Computed values

At the r2SCAN+D3(BJ) level, a neutral Hf vacancy in Hf3SnSe8 in P-3m1 (36-atom cell, from the pure elements) shows an energy of formation of 8.22 eV. According to DFT-LDA, a neutral C interstitial in MoSiC2 in P63mc (32-atom cell, from the pure elements) has an energy of formation of 2.44 eV. According to DFT (PBEsol), Mn_i[0] in rhombohedral MnZrO3 in R-3, rhombohedral (40-atom cell, from the pure elements) (remark: doubtful) has an energy of formation of 4.25 eV. At the r2SCAN+D3(BJ) level, V_Se[0] in trigonal HfSeTe in P3m1, trigonal (27-atom cell, from the pure elements) shows an energy of formation of 4.30 eV. At the DFT (r2SCAN) level, V_Ge[0] (site 3 of 7) in rhombohedral Ge7Si in R3m, rhombohedral (32-atom cell, Ge-rich) (remark: doubtful) shows an energy of formation of 2.53 eV. According to MACE-MPA-0+D3(BJ) (machine-learned potential), N_i[0] in rhombohedral Ge3Si3N8 in R3, rhombohedral (28-atom cell, from the pure elements) has an energy of formation of 3.06 eV. At the MACE-MPA-0 (machine-learned potential) level, O_i[0] in monoclinic Mg6SbAs3 in Cm, monoclinic (30-atom cell, from the pure elements) shows an energy of formation of -3.39 eV. According to MACE-MPA-0+D3(BJ) (machine-learned potential), Te_W[0] (next to 6 S) in hexagonal WSTe in P-6m2, hexagonal (24-atom cell, from the pure elements) has an energy of formation of 3.61 eV.